Simulation summary

| formula | system | functional | remark | result |
|---|---|---|---|---|
| Si(111), with one H on each top Si atom | etch step I2(g) → I (on its neighbour I) + I (on the site's own Ge), with the surface's Ge-I parted, which frees I2 (the first reaction of I2 near the Ge-Si back bond of (*Si)GeI3), 1.15 nm² cell | r2SCAN+rVV10 | - | zero-point correction to the activation barrier from the adsorbed state -0.01 eV; ΔZPE of the transition state relative to the separated reactants 0.00 eV; ZPE correction to E$_{ads}$ before reaction 0.01 eV; ΔE$_{ZPE}$ for the reaction, from isolated reactants to product 0.01 eV |
| a-SiO$_{2}$ with 4.1 OH/nm² | etch step (*O)3Si(OH) + HF(g) + MeOH(g) → (*O)3SiF + CH3OH(g) + H2O(g) (HF replacing OH, with MeOH as the proton's relay), initial d(Si–O) = 1.59, 1.61, 1.64, 1.65 Å at one Si site, 1.45 nm² supercell | r2SCAN+rVV10 | one patch of a glass that a learned potential made; one site of one small amorphous model; the surface is metastable, as it has a lower form | zero-point correction to the activation barrier from the adsorbed state 0.01 eV; ΔZPE of the transition state relative to the separated reactants 0.15 eV; ZPE correction to the coadsorption energy of the two reactant molecules before reaction 0.14 eV; ΔZPE of reaction (separated reactants → separated products) 0.00 eV |